Computed values

When L12 Pt3Ag (relaxed using the r2SCAN functional) is calculated with r2SCAN + SOC + Boltzmann transport with a constant mean free path (remark: the same calculation in r2SCAN missed its lab check), the ordinary weak-field Hall coefficient at 295 K (negative if electron-like) is -0.365 ×10⁻¹⁰ m³/C. We ran r2SCAN + Boltzmann transport with a constant relaxation time on B2 HfRu (relaxed using the r2SCAN functional) (remark: this method missed its lab check on Hall coefficients for a constant mean free path) and found that its ordinary weak-field Hall coefficient at 295 K (negative if electron-like) is 4.65 ×10⁻¹⁰ m³/C. When Zr5Sn3Si [P63/mcm] (r2SCAN structure) is calculated with HSE06 + Boltzmann transport with a constant mean free path (remark: the same calculation in r2SCAN missed its lab check; so anisotropic that a polycrystal's value can lie far from the mean), the ordinary weak-field Hall coefficient at 295 K (negative if electron-like) (field along a) is -0.444 ×10⁻¹⁰ m³/C, the ordinary weak-field Hall coefficient at 295 K (negative if electron-like) (field along c) is -3.60 ×10⁻¹⁰ m³/C and the ordinary weak-field Hall coefficient at 295 K (negative if electron-like) (averaged over directions) is -1.50 ×10⁻¹⁰ m³/C. When polarite (Pd2PbBi) (after r2SCAN structural relaxation, unit cell with b < a < c) is calculated with HSE06 + Boltzmann transport with a constant relaxation time (remark: the same calculation in r2SCAN missed its lab check on Hall coefficients for a constant mean free path; a component's sign depends on the scattering that is assumed), the ordinary weak-field Hall coefficient at 295 K (negative if electron-like) (field along a) is -5.83 ×10⁻¹⁰ m³/C, the ordinary weak-field Hall coefficient at 295 K (negative if electron-like) (field along b) is 1.14 ×10⁻¹⁰ m³/C, the ordinary weak-field Hall coefficient at 295 K (negative if electron-like) (field along c) is -0.275 ×10⁻¹⁰ m³/C and the ordinary weak-field Hall coefficient at 295 K (negative if electron-like) (averaged over directions) is -1.66 ×10⁻¹⁰ m³/C. When orthorhombic B1 Ba1 Pd4 [Pnma] (after r2SCAN structural relaxation, unit cell with b < a < c) is calculated with PBEsol + Boltzmann transport with a constant mean free path (remark: the same calculation in r2SCAN missed its lab check; the mean Hall coefficient's sign depends on the scattering that is assumed; so anisotropic that a polycrystal's value can lie far from the mean), the ordinary weak-field Hall coefficient at 295 K (negative if electron-like) (field along a) is 13.8 ×10⁻¹⁰ m³/C, the ordinary weak-field Hall coefficient at 295 K (negative if electron-like) (field along b) is -2.49 ×10⁻¹⁰ m³/C, the ordinary weak-field Hall coefficient at 295 K (negative if electron-like) (field along c) is -7.41 ×10⁻¹⁰ m³/C and the ordinary weak-field Hall coefficient at 295 K (negative if electron-like) (averaged over directions) is 1.29 ×10⁻¹⁰ m³/C. We ran PBEsol + Boltzmann transport with a constant relaxation time on La2Ni2I [P-6m2] (r2SCAN structure) (remark: the same calculation in r2SCAN missed its lab check on Hall coefficients for a constant mean free path; without dispersion, so weakly bound layers or chains may lie too far apart; the mean Hall coefficient's sign depends on the scattering that is assumed; so anisotropic that a polycrystal's value can lie far from the mean) and found that its ordinary weak-field Hall coefficient at 295 K (negative if electron-like) (field along a) is -1.49 ×10⁻¹⁰ m³/C, its ordinary weak-field Hall coefficient at 295 K (negative if electron-like) (field along c) is 10.7 ×10⁻¹⁰ m³/C and its ordinary weak-field Hall coefficient at 295 K (negative if electron-like) (averaged over directions) is 2.57 ×10⁻¹⁰ m³/C. When C40 NbGe2 (relaxed using the r2SCAN functional) is calculated with LAK + Boltzmann transport with a constant mean free path (remark: the same calculation in r2SCAN missed its lab check), the ordinary weak-field Hall coefficient at 295 K (negative if electron-like) (field along a) is 2.42 ×10⁻¹⁰ m³/C, the ordinary weak-field Hall coefficient at 295 K (negative if electron-like) (field along c) is 2.09 ×10⁻¹⁰ m³/C and the ordinary weak-field Hall coefficient at 295 K (negative if electron-like) (averaged over directions) is 2.31 ×10⁻¹⁰ m³/C. We ran HSE06 + Boltzmann transport with a constant mean free path on tetragonal B2 C1 Ni2 Y1 [I4/mmm] (relaxed using the r2SCAN functional) (remark: the same calculation in r2SCAN missed its lab check) and found that its ordinary weak-field Hall coefficient at 295 K (negative if electron-like) (field along a) is -3.22 ×10⁻¹⁰ m³/C, its ordinary weak-field Hall coefficient at 295 K (negative if electron-like) (field along c) is -2.67 ×10⁻¹⁰ m³/C and its ordinary weak-field Hall coefficient at 295 K (negative if electron-like) (averaged over directions) is -3.03 ×10⁻¹⁰ m³/C. When La6Ge3I5 [C2/m] (r2SCAN structure, axes b < c < a) is calculated with r2SCAN + SOC + Boltzmann transport with a constant mean free path (remark: the same calculation in r2SCAN missed its lab check; without dispersion, so weakly bound layers or chains may lie too far apart; so anisotropic that a polycrystal's value can lie far from the mean), the ordinary weak-field Hall coefficient at 295 K (negative if electron-like) (averaged over directions) is -23.6 ×10⁻¹⁰ m³/C. We ran r2SCAN + Boltzmann transport with a constant mean free path on orthorhombic Co1 Si1 Ta1 [Pnma] (after r2SCAN structural relaxation, unit cell with b < a < c) (remark: this method missed its lab check; the mean Hall coefficient's sign depends on the scattering that is assumed; the bands' parts of the mean Hall coefficient nearly cancel, so unequal scattering could change even its sign) and found that its ordinary weak-field Hall coefficient at 295 K (negative if electron-like) (field along a) is -13.0 ×10⁻¹⁰ m³/C, its ordinary weak-field Hall coefficient at 295 K (negative if electron-like) (field along b) is 11.7 ×10⁻¹⁰ m³/C, its ordinary weak-field Hall coefficient at 295 K (negative if electron-like) (field along c) is 13.6 ×10⁻¹⁰ m³/C and its ordinary weak-field Hall coefficient at 295 K (negative if electron-like) (averaged over directions) is 4.09 ×10⁻¹⁰ m³/C. When shandite-type Rh3In2S2 (relaxed using the r2SCAN functional) is calculated with LAK + Boltzmann transport with a constant relaxation time (remark: the same calculation in r2SCAN missed its lab check on Hall coefficients for a constant mean free path), the ordinary weak-field Hall coefficient at 295 K (negative if electron-like) (field along a) is 6.59 ×10⁻¹⁰ m³/C, the ordinary weak-field Hall coefficient at 295 K (negative if electron-like) (field along c) is 8.87 ×10⁻¹⁰ m³/C and the ordinary weak-field Hall coefficient at 295 K (negative if electron-like) (averaged over directions) is 7.35 ×10⁻¹⁰ m³/C. We ran r2SCAN + Boltzmann transport with a constant mean free path on Td-TaIrTe4 (r2SCAN-relaxed structure, a < b < c) (remark: this method missed its lab check; without dispersion, so weakly bound layers or chains may lie too far apart; its Fermi surface is small, so slight doping could change this greatly; a component's sign depends on the scattering that is assumed; the bands' parts of the mean Hall coefficient nearly cancel, so unequal scattering could change even its sign; so anisotropic that a polycrystal's value can lie far from the mean) and found that its ordinary weak-field Hall coefficient at 295 K (negative if electron-like) (field along a) is 537 ×10⁻¹⁰ m³/C, its ordinary weak-field Hall coefficient at 295 K (negative if electron-like) (field along b) is 119 ×10⁻¹⁰ m³/C, its ordinary weak-field Hall coefficient at 295 K (negative if electron-like) (field along c) is -209 ×10⁻¹⁰ m³/C and its ordinary weak-field Hall coefficient at 295 K (negative if electron-like) (averaged over directions) is 149 ×10⁻¹⁰ m³/C. We ran HSE06 + Boltzmann transport with a constant relaxation time on CaCu5-type LaCu5 (relaxed using the r2SCAN functional) (remark: the same calculation in r2SCAN missed its lab check on Hall coefficients for a constant mean free path; a component's sign depends on the scattering that is assumed; so anisotropic that a polycrystal's value can lie far from the mean) and found that its ordinary weak-field Hall coefficient at 295 K (negative if electron-like) (field along a) is 0.153 ×10⁻¹⁰ m³/C, its ordinary weak-field Hall coefficient at 295 K (negative if electron-like) (field along c) is -12.2 ×10⁻¹⁰ m³/C and its ordinary weak-field Hall coefficient at 295 K (negative if electron-like) (averaged over directions) is -3.98 ×10⁻¹⁰ m³/C. We ran PBEsol + Boltzmann transport with electron-phonon scattering on tetragonal Cu1 Ti2 [I4/mmm] (remark: the same calculation in r2SCAN missed its lab check on Hall coefficients for a constant mean free path) and found that its ordinary weak-field Hall coefficient at 295 K (negative if electron-like) (field along a) is 6.26 ×10⁻¹⁰ m³/C, its ordinary weak-field Hall coefficient at 295 K (negative if electron-like) (field along c) is 0.612 ×10⁻¹⁰ m³/C, its ordinary weak-field Hall coefficient at 295 K (negative if electron-like) (averaged over directions) is 4.38 ×10⁻¹⁰ m³/C and its phonon-limited Hall mobility at 295 K (from the means over directions) is 18 cm²/(V s). When hexagonal Au5 Sr1 [P6/mmm] (relaxed using the r2SCAN functional) is calculated with r2SCAN + SOC + Boltzmann transport with a constant relaxation time (remark: the same calculation in r2SCAN missed its lab check on Hall coefficients for a constant mean free path), the ordinary weak-field Hall coefficient at 295 K (negative if electron-like) (field along a) is -0.407 ×10⁻¹⁰ m³/C, the ordinary weak-field Hall coefficient at 295 K (negative if electron-like) (field along c) is -3.54 ×10⁻¹⁰ m³/C and the ordinary weak-field Hall coefficient at 295 K (negative if electron-like) (averaged over directions) is -1.45 ×10⁻¹⁰ m³/C. We ran LAK + Boltzmann transport with a constant relaxation time on CaAuAl [Pnma] (r2SCAN structure, axes b < a < c) (remark: the same calculation in r2SCAN missed its lab check on Hall coefficients for a constant mean free path) and found that its ordinary weak-field Hall coefficient at 295 K (negative if electron-like) (field along a) is 3.06 ×10⁻¹⁰ m³/C, its ordinary weak-field Hall coefficient at 295 K (negative if electron-like) (field along b) is -1.34 ×10⁻¹⁰ m³/C, its ordinary weak-field Hall coefficient at 295 K (negative if electron-like) (field along c) is 2.63 ×10⁻¹⁰ m³/C and its ordinary weak-field Hall coefficient at 295 K (negative if electron-like) (averaged over directions) is 1.45 ×10⁻¹⁰ m³/C. When Heusler LuPd2In [Fm-3m] (relaxed using the r2SCAN functional) is calculated with HSE06 + Boltzmann transport with a constant relaxation time (remark: the same calculation in r2SCAN missed its lab check on Hall coefficients for a constant mean free path; the mean Hall coefficient's sign depends on the scattering that is assumed), the ordinary weak-field Hall coefficient at 295 K (negative if electron-like) is -0.028 ×10⁻¹⁰ m³/C. We ran r2SCAN + Boltzmann transport with a constant mean free path on hexagonal Re1 Si1 Ti1 [P-62m] (relaxed using the r2SCAN functional) (remark: this method missed its lab check; so anisotropic that a polycrystal's value can lie far from the mean) and found that its ordinary weak-field Hall coefficient at 295 K (negative if electron-like) (field along a) is 13.3 ×10⁻¹⁰ m³/C, its ordinary weak-field Hall coefficient at 295 K (negative if electron-like) (field along c) is 23.0 ×10⁻¹⁰ m³/C and its ordinary weak-field Hall coefficient at 295 K (negative if electron-like) (averaged over directions) is 16.6 ×10⁻¹⁰ m³/C. We ran LAK + Boltzmann transport with a constant mean free path on tetragonal Pd4 S1 [P-421c] (relaxed using the r2SCAN functional) (remark: the same calculation in r2SCAN missed its lab check; the mean Hall coefficient's sign depends on the scattering that is assumed) and found that its ordinary weak-field Hall coefficient at 295 K (negative if electron-like) (field along a) is 2.28 ×10⁻¹⁰ m³/C, its ordinary weak-field Hall coefficient at 295 K (negative if electron-like) (field along c) is -0.376 ×10⁻¹⁰ m³/C and its ordinary weak-field Hall coefficient at 295 K (negative if electron-like) (averaged over directions) is 1.40 ×10⁻¹⁰ m³/C. We ran LAK + Boltzmann transport with a constant mean free path on tetragonal Ba1 Mg2 Pb2 [P4/nmm] (relaxed using the r2SCAN functional) (remark: the same calculation in r2SCAN missed its lab check; the mean Hall coefficient's sign depends on the scattering that is assumed; so anisotropic that a polycrystal's value can lie far from the mean) and found that its ordinary weak-field Hall coefficient at 295 K (negative if electron-like) (field along a) is 10.2 ×10⁻¹⁰ m³/C, its ordinary weak-field Hall coefficient at 295 K (negative if electron-like) (field along c) is 3.63 ×10⁻¹⁰ m³/C and its ordinary weak-field Hall coefficient at 295 K (negative if electron-like) (averaged over directions) is 8.01 ×10⁻¹⁰ m³/C. When orthorhombic Nb1 Ni3 [Pmmn] (DFT-r2SCAN optimised structure, a0 < c0 < b0) is calculated with HSE06 + Boltzmann transport with a constant relaxation time (remark: the same calculation in r2SCAN missed its lab check on Hall coefficients for a constant mean free path; a component's sign depends on the scattering that is assumed; so anisotropic that a polycrystal's value can lie far from the mean), the ordinary weak-field Hall coefficient at 295 K (negative if electron-like) (field along a) is 6.23 ×10⁻¹⁰ m³/C, the ordinary weak-field Hall coefficient at 295 K (negative if electron-like) (field along b) is 3.45 ×10⁻¹⁰ m³/C, the ordinary weak-field Hall coefficient at 295 K (negative if electron-like) (field along c) is 2.02 ×10⁻¹⁰ m³/C and the ordinary weak-field Hall coefficient at 295 K (negative if electron-like) (averaged over directions) is 3.90 ×10⁻¹⁰ m³/C. When Zr5CuSb3 [P63/mcm] (r2SCAN structure) is calculated with PBEsol + Boltzmann transport with a constant mean free path (remark: the same calculation in r2SCAN missed its lab check; so anisotropic that a polycrystal's value can lie far from the mean), the ordinary weak-field Hall coefficient at 295 K (negative if electron-like) (field along a) is 4.18 ×10⁻¹⁰ m³/C, the ordinary weak-field Hall coefficient at 295 K (negative if electron-like) (field along c) is -22.4 ×10⁻¹⁰ m³/C and the ordinary weak-field Hall coefficient at 295 K (negative if electron-like) (averaged over directions) is -4.67 ×10⁻¹⁰ m³/C. We ran r2SCAN + SOC + Boltzmann transport with a constant relaxation time on monoclinic Al4 Mo1 [Cm] (after r2SCAN structural relaxation, unit cell with c < a < b) (remark: the same calculation in r2SCAN missed its lab check on Hall coefficients for a constant mean free path; the mean Hall coefficient's sign depends on the scattering that is assumed; so anisotropic that a polycrystal's value can lie far from the mean) and found that its ordinary weak-field Hall coefficient at 295 K (negative if electron-like) (averaged over directions) is -3.10 ×10⁻¹⁰ m³/C. We ran HSE06 + Boltzmann transport with a constant mean free path on tetragonal Cu4 Nb5 Si4 [I4/m] (relaxed using the r2SCAN functional) (remark: the same calculation in r2SCAN missed its lab check) and found that its ordinary weak-field Hall coefficient at 295 K (negative if electron-like) (field along a) is 3.08 ×10⁻¹⁰ m³/C, its ordinary weak-field Hall coefficient at 295 K (negative if electron-like) (field along c) is -7.26 ×10⁻¹⁰ m³/C and its ordinary weak-field Hall coefficient at 295 K (negative if electron-like) (averaged over directions) is -0.364 ×10⁻¹⁰ m³/C.